DFT results

Task: estimate the r2SCAN+rVV10, against HSE06's band edges result for an interstitial H atom in tetragonal Ag2AuTaTe4 (P-42m, no. 111).
Answer: defect donor level below the conduction band edge 1.23 eV, energy of the defect's acceptor level (E_VBM = 0) 0.46 eV, distance of the deepest charge transition level from the closer band edge 0.46 eV and formation energy of interstitial H⁺ with the Fermi level at the valence band maximum 1.43 eV

Q: What does DFT (r2SCAN) give for the orthorhombic CuZn23O24(100) surface (Cmmm, no. 65)?
A: The γ_surf is 0.79 J m-2.

Q: What does DFT (r2SCAN) give for hexagonal Sc3Al (P63/mmc, no. 194) (face: (1 0 0), element: Al)?
A: The surface energy of the most stable (100) termination is 1.38 J m-2 and the proportion of aluminum on the (100) face viewed from above is 26 %.

Q: What does DFT (r2SCAN) give for hexagonal Zr5Pb3O (P63/mcm, no. 193)?
A: The ΔEf is -0.90 eV atom⁻¹.

Task: estimate the DFT (r2SCAN) result for a neutral Ca vacancy defect in tetragonal Ba4CaGa2Sb (I4/mcm, no. 140).
Answer: M_tot(with vacancy) − M_tot(pristine) -1.53 Bohr magnetons

Q: What does DFT (r2SCAN) give for orthorhombic CoNiSi (Pmc21, no. 26)?
A: The average volume per atom is 10.5 Å3/atom.

Task: estimate the G0W0@r2SCAN, before the exciton result for cubic beryllium molybdate (Pm-3n, no. 223).
Answer: computed G₀W₀ quasiparticle gap (excitonic effects neglected) 7.23 eV

Task: estimate the r2SCAN+rVV10 result for Na3Al16Ge2 (Cmmm).
Answer: rigidity modulus 30 GPa and E 75 GPa

Task: estimate the r2SCAN+rVV10 result for orthorhombic Zr6Te5 (Amm2, no. 38).
Answer: average volume per atom 24.6 Å3/atom

Task: estimate the DFT (r2SCAN) result for monoclinic Y2Th3N6 (C2/m, no. 12).
Answer: ΔEf -1.68 eV atom⁻¹

Task: estimate the DFT (r2SCAN) result for the orthorhombic KEr2CuS4(130) surface (Cmcm, no. 63) (remark: 4f levels left out).
Answer: E_vac − E_VBM 4.50 eV

Task: estimate the DFT (r2SCAN) result for tetragonal Ni3Hg2Ga2 (I4/mmm, no. 139).
Answer: ΔEf -0.13 eV atom⁻¹

Q: What does r2SCAN+rVV10 give for monoclinic Mg2GaSbN4 (Pc, no. 7)?
A: The ΔEf is -0.63 eV atom⁻¹.

Task: estimate the r2SCAN+rVV10 result for triclinic Zr5TiMo12O47Se (P1, no. 1).
Answer: bulk modulus K 30 GPa

Task: estimate the DFT (r2SCAN) result for the monoclinic PbSnGe2Se4(100) surface (Pm, no. 6).
Answer: γ_surf 0.12 J m-2

Q: What does DFT (r2SCAN) give for the (221) surface of L12 MnPt3 (Pm-3m)?
A: The E_vac − EF is 4.92 eV.